AM05 gives a neutral N vacancy (next to 1 Nb and 4 Ti) in TiNbCN (space group P-6m2) (36-atom cell, from the pure elements) (remark: doubtful: it includes the strain energy of another functional's geometry) a formation energy of 3.16 eV.